Calculated properties

Calculations on a (101)-oriented tetragonal Al₄Co₂Fe surface [I4/mmm, #139] with r2SCAN meta-GGA (remark: on the FeCoAl2 side of (101), next to Co and Fe) yield a H₂ dissociated-state energy with the fragments next to each other (r2SCAN meta-GGA) of -1.25 eV.
Calculations on a (21̄1̄2)-oriented trigonal Hf₆CN surface [P3̄1c, #163] with r2SCAN meta-GGA (remark: on (2−1−12), next to Hf) yield a H₂ dissociated-state energy with the fragments next to each other (r2SCAN meta-GGA) of -2.15 eV.
Calculations on a (100)-oriented tetragonal Al₄Ag₈Sr surface [I4/mmm, #139] with r2SCAN meta-GGA (remark: on the SrAg4 side of (100), next to Ag and Sr) yield a H₂ dissociated-state energy with the fragments next to each other (r2SCAN meta-GGA) of -0.56 eV.
With r2SCAN meta-GGA, we obtain for a (112̄0)-oriented rhombohedral Mg₆Li₇ surface [R3̄m, #166] (remark: on (11−20), next to Li and Mg) a H₂ dissociated-state energy with the fragments next to each other (r2SCAN meta-GGA) of -1.15 eV.
Calculations on a (101̄1)-oriented rhombohedral Mg₃Sc₆O surface [R3̄m, #166] with r2SCAN meta-GGA (remark: on (10−11), nearest to Sc) yield a H₂ dissociated-state energy with the fragments next to each other (r2SCAN meta-GGA) of -1.79 eV.
With r2SCAN meta-GGA, we obtain for a (0001)-oriented hexagonal RhTi₃C₂ surface [P6₃/mmc, #194] (remark: on the Rh side of (0001), next to Rh) a H₂ dissociated-state energy with the fragments next to each other (r2SCAN meta-GGA) of -1.14 eV.
Calculations on a (011)-oriented orthorhombic Mg₆YCa surface [Amm2, #38] with r2SCAN meta-GGA (remark: on the second side of (011), nearest to Mg) yield a H₂ dissociated-state energy with the fragments next to each other (r2SCAN meta-GGA) of -1.36 eV.
Calculations on a (001)-oriented tetragonal Sn₄Cu₉Ba surface [I4/mcm, #140] with r2SCAN meta-GGA (remark: on (001), next to Ba and Cu) yield a H₂ dissociated-state energy with the fragments next to each other (r2SCAN meta-GGA) of 0.35 eV.
Calculations on a (100)-oriented cubic perovskite NbBaO₃ surface with r2SCAN meta-GGA (remark: on the BaO side of (100), next to Ba and O) yield a H₂ dissociated-state energy with the fragments next to each other (r2SCAN meta-GGA) of 0.22 eV and an energy of the H₂ dissociation transition state with the r2SCAN functional of 0.23 eV.
With r2SCAN meta-GGA, we obtain for a (112)-oriented tetragonal SnZnCuAgTe₄ surface [I4̄, #82] (remark: on the Te side of (112), next to Ag and Te) a H₂ dissociated-state energy with the fragments next to each other (r2SCAN meta-GGA) of 0.09 eV.
With r2SCAN meta-GGA, we obtain for the (121) surface of YCrO3 [Pnma] (remark: on (121), next to Cr, O and Y) a H₂ dissociated-state energy with the fragments next to each other (r2SCAN meta-GGA) of -1.18 eV.
With r2SCAN meta-GGA, we obtain for a (221)-oriented orthorhombic Ga₃Fe₅ surface [Cmmm, #65] (remark: on (221), next to Fe) a H₂ dissociated-state energy with the fragments next to each other (r2SCAN meta-GGA) of -1.58 eV.
With r2SCAN meta-GGA, we obtain for a (001)-oriented tetragonal Ga₂Fe₆N surface [P4/mmm, #123] (remark: on the FeGa side of (001), next to Fe) a H₂ dissociated-state energy with the fragments next to each other (r2SCAN meta-GGA) of 0.59 eV.
Calculations on a (100)-oriented orthorhombic ZrSc₂O surface [Cmmm, #65] with r2SCAN meta-GGA (remark: on (100), next to Sc and Zr) yield a H₂ dissociated-state energy with the fragments next to each other (r2SCAN meta-GGA) of -2.33 eV.
With r2SCAN meta-GGA, we obtain for the (10-10) surface of Sc6Mg2O [P-3m1] (remark: on (10−10), nearest to Mg and Sc) a H₂ dissociated-state energy with the fragments next to each other (r2SCAN meta-GGA) of -1.93 eV.
Calculations on the (10-10) surface of Gd3CoAl3Si2 [P-62m] with r2SCAN meta-GGA (remark: on (10−10), next to Al, Gd and Si) yield a H₂ dissociated-state energy with the fragments next to each other (r2SCAN meta-GGA) of -1.10 eV.